Relaxed structures from a DFT study of an O vacancy near the interface of amorphous SiO2 on amorphous InGaZnO4 (model 2)

They can include metastable forms and reference structures, such as a clean host or a free molecule. Learned potentials proposed many of the starting structures, and made any amorphous part.

A reaction's end (Ga20H3In20NO149Si35Zn20), relaxed in r2SCAN:
248
Lattice="11 0 0 0 11 0 0 0 26.7144" pbc="T T T"
O 6.982 1.468 0.112
In 8.34 5.801 0.076
In 0.011 9.043 0.118
Zn 9.018 1.183 0.218
O 3.539 9.095 0.167
O 7.235 3.958 0.514
Zn 10.692 3.572 0.603
O 6.639 6.917 0.744
O 6.78 9.511 0.94
Zn 5.915 0.227 1.016
O 9.734 10.573 0.979
Ga 2.55 10.561 1.102
Zn 2.69 7.597 1.258
O 9.751 7.853 1.359
Zn 2.335 2.578 1.694
O 3.941 6.234 1.679
O 4.232 0.087 1.793
O 9.531 2.436 1.78
O 1.46 9.211 1.818
O 0.999 4.102 2.003
O 1.615 0.878 2.149
O 9.044 5.345 2.071
In 8.479 9.244 2.279
Zn 10.55 0.743 2.43
Zn 10.691 6.545 2.363
In 7.868 3.44 2.566
In 5.691 6.658 2.602
O 3.513 3.328 2.946
O 1.475 6.846 2.929
In 2.808 5.243 3.167
O 6.581 1.976 3.31
O 7.447 7.632 3.447
Ga 4.561 10.25 3.436
O 8.922 10.834 3.526
O 6.728 5.053 3.62
Ga 1.623 8.591 3.629
O 3.537 8.739 3.683
O 6.358 10.177 3.744
In 0.033 3.599 3.767
Ga 8.466 5.982 3.821
Zn 4.796 2.376 3.976
Zn 1.909 0.832 4.243
O 0.142 1.633 4.234
Ga 7.339 0.669 4.417
O 9.122 4.068 4.377
O 4.415 6.237 4.403
O 10.046 6.727 4.414
O 3.854 0.608 4.466
O 0.909 10.011 4.601
O 1.521 4.63 5.047
Zn 10.072 0.083 5.128
Zn 6.872 8.672 5.097
Ga 5.71 5.115 5.305
Ga 3.705 7.699 5.437
O 1.783 7.765 5.521
O 8.624 1.342 5.622
O 4.553 3.616 5.563
O 5.026 8.986 5.95
Ga 2.748 3.594 6.084
In 0.233 6.313 6.091
O 6.642 6.706 6.091
O 8.306 9.551 6.07
O 6.176 0.933 6.182
O 2.346 1.776 6.219
In 9.031 3.238 6.385
O 7.026 4.199 6.37
Ga 1.073 9.461 6.438
In 4.301 0.04 6.469
O 10.961 10.944 6.909
O 3.972 6.645 7
O 9.539 5.292 7.097
Zn 6.146 2.651 7.212
O 2.682 9.853 7.222
Zn 7.868 0.366 7.256
Ga 7.723 5.765 7.284
Ga 0.882 1.457 7.354
O 10.891 2.998 7.369
O 10.857 8.289 7.406
Zn 5.571 7.707 7.461
Ga 9.04 8.806 7.543
O 2.778 4.076 7.85
O 8.034 2.247 8.081
O 1.069 6.074 8.134
Ga 2.961 5.912 8.315
O 8.182 7.378 8.334
O 4.444 0.542 8.535
Zn 0.061 4.452 8.643
Zn 3.35 2.466 8.807
O 8.372 10.095 8.751
O 5.377 3.004 8.936
O 1.69 1.38 9.008
O 7.179 5.2 9.024
O 5.414 8.656 9.045
In 3.545 9.652 9.118
Ga 0.667 7.776 9.179
O 2.577 7.709 9.529
Ga 8.605 2.648 9.756
Ga 5.626 4.591 9.831
O 4.134 5.691 9.761
Ga 8.727 6.108 9.757
O 0.525 9.525 9.987
Zn 9.861 10.527 9.963
O 9.974 1.464 10.086
O 9.505 4.328 10.076
O 10.335 7.013 10.173
In 7.072 8.864 10.238
In 5.243 1.228 10.389
Ga 0.711 1.953 10.426
O 1.097 3.778 10.697
O 3.682 2.561 10.794
O 7.337 2.034 11.001
O 3.543 10.553 11.006
Ga 3.727 7.038 11.089
O 7.91 7.048 11.135
O 6.118 10.514 11.291
O 8.776 9.665 11.461
Ga 2.78 3.892 11.577
O 5.803 4.683 11.668
In 1.614 10.061 11.683
Zn 10.643 4.616 11.793
O 5.342 7.77 11.836
O 0.906 1.026 11.977
O 2.994 5.657 12.193
In 9.706 7.871 12.188
O 2.774 8.256 12.264
In 7.677 0.327 12.355
Zn 6.753 3.258 12.509
O 10.862 6.23 12.749
In 6.732 6.296 12.699
In 4.482 9.587 12.695
Zn 1.517 7.016 13.146
O 8.03 4.512 13.241
O 10.351 3.239 13.319
O 2.639 3.37 13.349
O 0.355 8.982 13.265
O 6.097 1.71 13.363
O 2.392 10.581 13.722
In 1.047 1.973 13.775
O 8.261 7.434 13.787
O 8.879 0.499 13.903
Si 9.196 3.962 14.247
In 3.529 5.021 14.199
O 5.554 10.398 14.24
O 5.397 6.068 14.386
Si 1.161 9.829 14.433
Si 5.586 0.943 14.711
H 9.803 5.09 14.925
O 2.273 6.479 15.026
O 0.143 10.98 14.99
O 4.141 1.499 15.237
Si 9.512 10.809 15.182
O 8.524 2.991 15.366
Si 8.365 7.847 15.351
O 9.114 9.271 15.43
O 4.211 8.135 15.537
O 1.612 2.457 15.641
Si 5.444 7.086 15.687
O 1.614 8.911 15.671
O 6.619 1.239 15.936
O 6.817 7.875 15.868
Si 2.679 7.748 15.977
Si 3.126 2.388 16.106
O 3.838 3.952 16.138
H 0.107 4.599 16.337
O 9.193 6.859 16.312
Si 8.047 1.843 16.408
O 9.137 0.655 16.499
O 5.144 6.109 16.937
N 10.84 4.922 17.25
Si 4.626 4.669 17.427
Si 9.463 5.847 17.548
O 2.703 7.558 17.564
O 3.081 1.982 17.656
O 8.067 5.053 17.826
O 8.001 2.418 17.918
O 5.829 3.74 17.896
H 0.225 4.322 17.965
O 0.705 0.873 18.52
Si 7.346 3.774 18.481
O 3.614 4.867 18.647
Si 2.01 1.83 18.845
O 9.73 6.653 18.925
Si 2.602 7.962 19.123
O 1.424 3.263 19.339
O 2.939 9.516 19.409
O 9.904 9.841 19.53
O 1.134 7.541 19.59
Si 10.854 0.162 19.721
O 2.932 1.131 19.982
O 3.654 7.109 19.995
O 7.362 3.801 20.101
Si 3.847 5.521 20.122
Si 10.829 6.755 20.089
O 9.919 1.276 20.469
Si 2.592 10.646 20.529
O 0.217 5.26 20.624
O 5.339 5.323 20.633
Si 1.338 4.09 20.741
O 1.003 10.63 20.747
Si 9.471 9.166 20.983
O 2.757 4.803 21.071
O 10.157 7.728 21.193
O 7.862 9.14 21.232
Si 6.513 4.464 21.32
Si 9.37 0.827 21.941
O 1.061 2.964 21.86
O 3.297 10.439 21.933
O 7.755 0.673 22.06
O 9.91 10.28 22.122
O 5.806 3.323 22.217
O 7.403 5.452 22.209
Si 7.307 10.123 22.422
O 5.726 9.908 22.467
O 9.973 1.845 23.031
Si 4.422 10.647 23.046
O 4.827 1.172 23.347
Si 0.474 2.422 23.253
O 9.651 5.107 23.427
O 8.649 7.469 23.441
Si 8.227 5.901 23.528
Si 5.274 2.694 23.587
O 7.9 9.866 23.919
O 1.34 1.291 24.041
O 3.927 3.425 24.173
O 0.551 3.628 24.306
O 0.95 6.136 24.298
O 3.861 9.994 24.403
Si 10.796 5.024 24.537
Si 8.857 8.678 24.492
O 6.439 2.85 24.715
O 3.247 7.41 24.82
O 7.504 5.588 24.908
O 10.338 9.074 24.897
Si 2.08 6.448 25.412
Si 4.01 8.729 25.388
O 5.6 8.412 25.45
Si 1.196 1.315 25.671
Si 3.454 3.577 25.711
O 2.759 5.018 25.915
O 8.16 8.153 25.89
O 10.224 5.016 26.075
O 10.775 1.889 26.196
O 2.374 2.414 26.256
Si 6.361 2.93 26.338
O 1.535 10.857 26.265
O 4.759 3.211 26.647
O 1.331 7.198 26.627
Si 6.708 8.284 26.589

A reaction's end (Ga20H3In20NO149Si35Zn20), relaxed in r2SCAN:
248
Lattice="11 0 0 0 11 0 0 0 26.7144" pbc="T T T"
O 6.968 1.455 0.111
In 8.326 5.788 0.074
In 10.998 9.03 0.117
Zn 9.004 1.17 0.216
O 3.526 9.083 0.166
O 7.221 3.944 0.513
Zn 10.679 3.559 0.602
O 6.626 6.904 0.743
O 6.767 9.498 0.939
Zn 5.902 0.214 1.016
O 9.72 10.56 0.978
Ga 2.537 10.548 1.101
Zn 2.677 7.584 1.257
O 9.738 7.84 1.358
Zn 2.321 2.565 1.693
O 3.928 6.221 1.678
O 4.219 0.074 1.792
O 9.517 2.422 1.779
O 1.447 9.198 1.817
O 0.985 4.089 2.002
O 1.602 0.865 2.147
O 9.031 5.332 2.069
In 8.465 9.23 2.278
Zn 10.537 0.73 2.429
Zn 10.678 6.531 2.361
In 7.855 3.426 2.565
In 5.678 6.645 2.601
O 3.498 3.314 2.946
O 1.461 6.832 2.928
In 2.794 5.23 3.166
O 6.567 1.963 3.308
O 7.434 7.619 3.446
Ga 4.548 10.236 3.436
O 8.908 10.821 3.525
O 6.715 5.04 3.619
Ga 1.609 8.578 3.628
O 3.524 8.726 3.682
O 6.345 10.164 3.743
In 0.02 3.586 3.767
Ga 8.453 5.969 3.819
Zn 4.782 2.363 3.975
Zn 1.895 0.819 4.241
O 0.129 1.62 4.233
Ga 7.326 0.655 4.416
O 9.108 4.055 4.376
O 4.402 6.224 4.402
O 10.033 6.713 4.413
O 3.84 0.594 4.464
O 0.895 9.998 4.6
O 1.508 4.617 5.046
Zn 10.059 0.07 5.126
Zn 6.859 8.658 5.096
Ga 5.697 5.102 5.304
Ga 3.692 7.686 5.435
O 1.77 7.752 5.52
O 8.611 1.329 5.62
O 4.54 3.602 5.562
O 5.012 8.973 5.949
Ga 2.735 3.582 6.083
In 0.22 6.3 6.089
O 6.628 6.693 6.09
O 8.292 9.538 6.069
O 6.162 0.92 6.181
O 2.333 1.764 6.218
In 9.017 3.225 6.384
O 7.013 4.186 6.369
Ga 1.059 9.448 6.436
In 4.287 0.026 6.468
O 10.948 10.931 6.908
O 3.958 6.632 6.998
O 9.526 5.279 7.095
Zn 6.131 2.638 7.21
O 2.668 9.84 7.22
Zn 7.854 0.352 7.255
Ga 7.71 5.752 7.282
Ga 0.869 1.444 7.353
O 10.877 2.985 7.368
O 10.843 8.276 7.405
Zn 5.557 7.694 7.46
Ga 9.026 8.793 7.542
O 2.765 4.064 7.849
O 8.02 2.233 8.08
O 1.054 6.061 8.132
Ga 2.946 5.899 8.314
O 8.169 7.364 8.332
O 4.431 0.529 8.533
Zn 0.044 4.44 8.641
O 8.357 10.082 8.75
Zn 3.336 2.453 8.806
O 5.363 2.991 8.935
O 1.676 1.367 9.007
O 7.166 5.187 9.023
O 5.4 8.643 9.044
In 3.531 9.638 9.117
Ga 0.653 7.763 9.178
O 2.563 7.695 9.526
Ga 8.592 2.634 9.755
Ga 5.613 4.578 9.83
O 4.121 5.679 9.759
Ga 8.713 6.095 9.755
O 0.509 9.511 9.986
Zn 9.845 10.514 9.963
O 9.961 1.451 10.085
O 9.491 4.315 10.074
O 10.321 6.999 10.172
In 7.057 8.851 10.239
In 5.231 1.216 10.387
Ga 0.697 1.939 10.426
O 1.084 3.764 10.697
O 3.669 2.547 10.794
O 7.323 2.021 11
O 3.528 10.539 11.004
Ga 3.714 7.025 11.088
O 7.896 7.035 11.134
O 6.103 10.502 11.29
O 8.76 9.652 11.461
Ga 2.767 3.878 11.577
O 5.79 4.671 11.666
In 1.599 10.047 11.681
Zn 10.63 4.604 11.791
O 5.329 7.758 11.836
O 0.893 1.013 11.977
O 2.981 5.643 12.192
In 9.692 7.858 12.187
O 2.76 8.242 12.261
In 7.66 0.313 12.357
Zn 6.741 3.246 12.507
O 10.848 6.216 12.749
In 6.719 6.284 12.699
In 4.466 9.575 12.695
Zn 1.504 7.001 13.144
O 8.016 4.499 13.242
O 10.336 3.227 13.317
O 2.626 3.357 13.349
O 0.341 8.97 13.264
O 6.084 1.699 13.363
O 2.382 10.564 13.72
In 1.031 1.962 13.774
O 8.249 7.419 13.786
O 8.867 0.485 13.902
Si 9.182 3.949 14.247
In 3.517 5.008 14.198
O 5.542 10.386 14.237
O 5.384 6.056 14.385
Si 1.149 9.816 14.431
Si 5.573 0.931 14.71
H 9.791 5.076 14.925
O 2.26 6.466 15.024
O 0.132 10.968 14.988
O 4.128 1.486 15.236
Si 9.5 10.795 15.181
O 8.513 2.977 15.366
Si 8.353 7.833 15.35
O 9.103 9.257 15.428
O 4.198 8.123 15.536
O 1.599 2.444 15.641
Si 5.431 7.074 15.686
O 1.599 8.898 15.67
O 6.606 1.226 15.935
O 6.805 7.863 15.866
Si 2.666 7.735 15.975
Si 3.113 2.376 16.104
O 3.826 3.94 16.136
H 0.09 4.572 16.34
O 9.18 6.845 16.312
Si 8.035 1.829 16.407
O 9.124 0.64 16.497
O 5.131 6.096 16.936
N 10.83 4.909 17.25
Si 4.614 4.656 17.425
Si 9.452 5.833 17.547
O 2.69 7.545 17.563
O 3.068 1.969 17.655
O 8.056 5.039 17.825
O 7.988 2.403 17.917
O 5.817 3.727 17.893
H 0.218 4.317 17.97
O 0.692 0.861 18.519
Si 7.335 3.76 18.479
O 3.603 4.853 18.645
Si 1.998 1.818 18.844
O 9.719 6.64 18.923
Si 2.59 7.949 19.122
O 1.413 3.251 19.339
O 2.927 9.504 19.407
O 9.892 9.829 19.529
O 1.123 7.527 19.591
Si 10.842 0.15 19.72
O 2.92 1.118 19.98
O 3.643 7.097 19.992
O 7.349 3.786 20.099
Si 3.836 5.509 20.12
Si 10.818 6.742 20.089
O 9.906 1.264 20.468
Si 2.58 10.633 20.527
O 0.205 5.247 20.623
O 5.328 5.31 20.631
Si 1.327 4.078 20.741
O 0.991 10.618 20.746
Si 9.459 9.154 20.983
O 2.745 4.793 21.07
O 10.145 7.715 21.192
O 7.85 9.128 21.232
Si 6.5 4.451 21.318
Si 9.358 0.815 21.94
O 1.05 2.951 21.86
O 3.285 10.425 21.93
O 7.743 0.661 22.06
O 9.898 10.268 22.121
O 5.792 3.31 22.216
O 7.391 5.438 22.207
Si 7.295 10.111 22.422
O 5.714 9.896 22.467
O 9.961 1.833 23.03
Si 4.409 10.634 23.044
O 4.813 1.159 23.345
Si 0.462 2.41 23.253
O 9.639 5.093 23.427
O 8.636 7.455 23.44
Si 8.214 5.888 23.526
Si 5.26 2.681 23.585
O 7.888 9.853 23.919
O 1.327 1.278 24.041
O 3.913 3.413 24.172
O 0.538 3.615 24.305
O 0.937 6.124 24.298
O 3.848 9.981 24.402
Si 10.783 5.011 24.536
Si 8.844 8.664 24.491
O 6.425 2.836 24.714
O 3.234 7.398 24.819
O 7.49 5.574 24.906
O 10.325 9.06 24.896
Si 2.067 6.436 25.411
O 5.587 8.4 25.449
Si 3.997 8.716 25.387
Si 1.182 1.302 25.67
Si 3.441 3.564 25.71
O 2.746 5.005 25.914
O 8.147 8.139 25.889
O 10.211 5.003 26.074
O 10.761 1.875 26.195
O 2.36 2.401 26.255
Si 6.348 2.916 26.337
O 1.522 10.843 26.264
O 4.745 3.198 26.646
O 1.318 7.185 26.626
Si 6.695 8.271 26.588
